At the r²SCAN+rVV10 level, HfO2:(Al,Nb) in the polar Pca2₁ phase, on 12.5% and 12.5% of cation sites respectively (fully relaxed (zero stress), one Hf24Al4Nb4O64 SQS realization, single ferroelectric domain, Voigt axes 1 ∥ long lattice vector and 3 ∥ P counted from fluorite) shows a clamped-ion piezoelectric constant e33 of 0.52 C/m², an internal-strain part of the piezoelectric constant e33 of -2.61 C/m² and a clamped-ion elastic constant C33 of 464 GPa.

At the r²SCAN+rVV10 level, polar orthorhombic (Pca21) HfO2 with Si on 6.25% of the cation sites ((111) film at +1% biaxial strain, one quasi-random Hf30Si2O64 cell, single domain, axis 1 the long one and 3 along the polarization as counted from fluorite) shows a clamped-ion piezoelectric constant e33 of 0.49 C/m², an internal-strain part of the piezoelectric constant e33 of -2.72 C/m² and a clamped-ion elastic constant C33 of 460 GPa.

At the r²SCAN+rVV10 level, polar orthorhombic (Pca21) Hf0.5Zr0.5O2 with Ba on 6.25% of the cation sites and compensating vacancies on 3.12% of the O sites (fully relaxed (zero stress), one Hf15Zr15Ba2O62 SQS realization, single ferroelectric domain, Voigt axes 1 ∥ long lattice vector and 3 ∥ P counted from fluorite) shows a clamped-ion piezoelectric constant e33 of 0.55 C/m², an internal-strain part of the piezoelectric constant e33 of -2.12 C/m² and a clamped-ion elastic constant C33 of 406 GPa.

At the r²SCAN+rVV10 level, wurtzite GaN with 4.17% Zn and 4.17% Sn on the cation sublattice (single-domain, fully relaxed Ga44Zn2Sn2N48 supercell, one special quasi-random structure) shows a clamped-ion piezoelectric constant e33 of -0.86 C/m², an internal-strain part of the piezoelectric constant e33 of 1.69 C/m² and a clamped-ion elastic constant C33 of 455 GPa.

At the r²SCAN+rVV10 level, wurtzite GaN with In on 16.7% of the cation sites ((0001) film at -1% biaxial strain, one quasi-random Ga40In8N48 cell, single domain) shows a clamped-ion piezoelectric constant e33 of -0.89 C/m², an internal-strain part of the piezoelectric constant e33 of 1.67 C/m² and a clamped-ion elastic constant C33 of 450 GPa.

At the r²SCAN+rVV10 level, wurtzite AlN with 41.7% Sc on the cation sublattice, the Sc atoms filling neighboring basal planes in turn (fully relaxed Al28Sc20N48 supercell, single-domain) shows a clamped-ion piezoelectric constant e33 of -0.58 C/m², an internal-strain part of the piezoelectric constant e33 of 2.31 C/m² and a clamped-ion elastic constant C33 of 350 GPa.

At the r²SCAN+rVV10 level, polar orthorhombic (Pca21) Hf0.5Zr0.5O2 with Ca on 3.12% of the cation sites and compensating vacancies on 1.56% of the O sites ((111) film at +2% biaxial strain, one quasi-random Zr16Hf15CaO63 cell, single domain, axis 1 the long one and 3 along the polarization as counted from fluorite) shows a clamped-ion piezoelectric constant e33 of 0.58 C/m², an internal-strain part of the piezoelectric constant e33 of -1.78 C/m² and a clamped-ion elastic constant C33 of 414 GPa.

At the r²SCAN+rVV10 level, polar orthorhombic (Pca21) ZrO2 with In on 12.5% of the cation sites and compensating vacancies on 3.12% of the O sites (fully relaxed (zero stress), one Zr28In4O62 SQS realization, single ferroelectric domain, Voigt axes 1 ∥ long lattice vector and 3 ∥ P counted from fluorite) shows a clamped-ion piezoelectric constant e33 of 0.53 C/m², an internal-strain part of the piezoelectric constant e33 of -1.95 C/m² and a clamped-ion elastic constant C33 of 408 GPa.

According to r²SCAN+rVV10, Ca-doped wurtzite GaN with 12.5% cation substitution and compensating N vacancies on 4.17% of N sites (single-domain, fully relaxed Ga42Ca6N46 supercell, one special quasi-random structure) (remark: the gap is narrow, which makes responses unsure) has a clamped-ion piezoelectric constant e33 of -0.66 C/m², an internal-strain part of the piezoelectric constant e33 of 1.98 C/m² and a clamped-ion elastic constant C33 of 386 GPa.

According to r²SCAN+rVV10, Sn-doped polar orthorhombic Hf0.5Zr0.5O2 (Pca2₁) with Sn on 12.5% of cation sites (fully relaxed (zero stress), one Hf14Zr14Sn4O64 SQS realization, single ferroelectric domain, Voigt axes 1 ∥ long lattice vector and 3 ∥ P counted from fluorite) has a clamped-ion piezoelectric constant e33 of 0.60 C/m², an internal-strain part of the piezoelectric constant e33 of -2.82 C/m² and a clamped-ion elastic constant C33 of 437 GPa.

At the r²SCAN+rVV10 level, polar orthorhombic (Pca21) HfO2 with Gd on 6.25% of the cation sites and compensating vacancies on 1.56% of the O sites (biaxially strained (-1%) (111) film, one Hf30Gd2O63 special quasi-random supercell, monodomain state, direction 1 the long axis and direction 3 the polar axis, with P measured from fluorite) shows a clamped-ion piezoelectric constant e33 of 0.59 C/m², an internal-strain part of the piezoelectric constant e33 of -2.09 C/m² and a clamped-ion elastic constant C33 of 453 GPa.

According to r²SCAN+rVV10, polar orthorhombic (Pca21) Hf0.5Zr0.5O2 with Sc on 12.5% of the cation sites and compensating vacancies on 3.12% of the O sites ((111) film at -2% biaxial strain, one quasi-random Hf14Zr14Sc4O62 cell, single domain, axis 1 the long one and 3 along the polarization as counted from fluorite) (remark: the polar phase is strongly distorted; functionals disagree widely) has a clamped-ion piezoelectric constant e33 of 0.47 C/m² and an internal-strain part of the piezoelectric constant e33 of -0.83 C/m².